Calculated properties

formula & case & method & remark & C–H distance in the transition state, breaking bond [Å] & ν‡ (magnitude of the imaginary frequency, fixed slab) [1/cm] & net charge on the adsorbate at the saddle point (Bader partitioning) [e] & zero-point vibrational energy correction to the forward reaction barrier [eV] \\
\hline
surface reaction CH$_3$CH$_2$OH_ads → CH$_3$CHOH_ads + H_ads on Rh(111) with 9.9 × 10¹⁴ cm⁻² of preadsorbed F & 1.01 nm² cell & rev-vdW-DF2 & - & 1.81 & 498 & 0.49 & -0.16 \\
surface reaction Ir(CH$_2$CHCH$_2$)$_3$_ads → Ir(CH$_2$CHCH$_2$)$_2$(CH$_2$CCH$_2$)_ads + H_ads on Ir(111) with 5.6 × 10¹⁴ cm⁻² of preadsorbed NH & 1.61 nm² cell & rev-vdW-DF2 & the layer has a lower arrangement that the search missed; the search may have missed a lower arrangement of the layer & 1.56 & 658 & -0.10 & -0.18 \\